Simulation summary

Task: estimate the r2SCAN result for the (0001) surface of δ-Pd2Al3 (P-3m1) (5.2 Å film).
Answer: electronic DOS in a window of about ±0.2 eV centered on the Fermi energy 0.336 states/eV per atom

Q: What does r²SCAN+rVV10 give for As1 Co1 Li1 (P4/nmm)?
A: The electronic DOS in a window of about ±0.2 eV centered on the Fermi energy is 0.679 states/eV per atom.

Q: What does r2SCAN give for hcp In?
A: The electronic DOS in a window of about ±0.2 eV centered on the Fermi energy is 0.444 states/eV per atom and the average vF is 14.41 10⁵ m/s.

Q: What does RPBE give for the (0 0 1) surface plane of orthorhombic PtSi (14.9 Å film)?
A: The electronic DOS in a window of about ±0.2 eV centered on the Fermi energy is 0.354 states/eV per atom.

Q: What does PBEsol give for Al1 Co1 Nb1 Ru1 (P4mm)?
A: The electronic DOS in a window of about ±0.2 eV centered on the Fermi energy is 0.715 states/eV per atom and the average vF is 2.923 10⁵ m/s.

Task: estimate the PBEsol result for the (110) surface of B2 RuZr (Pm-3m) (13.7 Å film).
Answer: electronic DOS in a window of about ±0.2 eV centered on the Fermi energy 0.618 states/eV per atom

Task: estimate the PBE result for the (11-20) surface of WC-type NbN (P-6m2) (4.4 Å film).
Answer: electronic DOS in a window of about ±0.2 eV centered on the Fermi energy 0.900 states/eV per atom

Task: estimate the PBE result for the (1 0 0) surface plane of Ir1 O4 Ti1 (I-4m2) (3.9 Å film).
Answer: electronic DOS in a window of about ±0.2 eV centered on the Fermi energy 0.499 states/eV per atom

Q: What does LDA give for a sheet of Fe1 Se1 (P4/nmm) (2 layers) (remark: doubtful)?
A: The electronic DOS in a window of about ±0.2 eV centered on the Fermi energy is 0.742 states/eV per atom.

Task: estimate the PBE result for the (0 1 0) surface plane of Mo2 Ta1 W2 (Fmm2) (9.1 Å film).
Answer: electronic DOS in a window of about ±0.2 eV centered on the Fermi energy 0.798 states/eV per atom

Task: estimate the PBEsol result for Li1 Ni1 O2 (I4₁/amd).
Answer: electronic DOS in a window of about ±0.2 eV centered on the Fermi energy 0.326 states/eV per atom

Q: What does PBE give for the (1 1 1) surface plane of Pt3 V1 (Pm-3m) (4.5 Å film)?
A: The electronic DOS in a window of about ±0.2 eV centered on the Fermi energy is 0.994 states/eV per atom, the spin polarization around the Fermi energy is 16.75 % and the maximum spin magnetic moment on a single atom is 0.189 μ_B.

Task: estimate the PBEsol result for the (1 1 0) surface plane of Hf1 N3 Zr2 (I4/mmm) (4.5 Å film).
Answer: electronic DOS in a window of about ±0.2 eV centered on the Fermi energy 0.455 states/eV per atom

Q: What does optB88-vdW give for the (0 0 1) surface plane of Re1 Te2 (Pa-3) (13.1 Å film)?
A: The electronic DOS in a window of about ±0.2 eV centered on the Fermi energy is 0.610 states/eV per atom.

Task: estimate the PBEsol result for Mo1 N2 Nb1 (P-6m2).
Answer: electronic DOS in a window of about ±0.2 eV centered on the Fermi energy 0.440 states/eV per atom, average vF 4.037 10⁵ m/s, G_Hill 154.9 GPa, VRH Young's modulus 405.7 GPa, elastic tensor component C11 609.5 GPa and elastic tensor component C12 236.9 GPa

Task: estimate the LDA result for a sheet of 2H-TaS2 (P63/mmc) (2 layers).
Answer: electronic DOS in a window of about ±0.2 eV centered on the Fermi energy 0.753 states/eV per atom